{"formula": "the gas-phase ligand exchange Sb(N(CH3)2)3 + AlH3 → SbH(N(CH3)2)2 + AlH2(N(CH3)2)", "xc": "ωB97X-D3(BJ)", "internuclear separation of the reacting Sb–N bond in the first reactant [Å]": 2.01, "Mayer bond order of the first reactant's reacting antimony–nitrogen bond": 0.89, "Hirshfeld stockholder charge of the first reactant's antimony atom [e]": 0.45, "separation between the Al and H atoms of the second reactant's reacting bond [Å]": 1.59, "Al–H Mayer bond order in the second reactant (reacting bond)": 0.95, "Hirshfeld atomic charge q(Al) in the second reactant [e]": 0.49}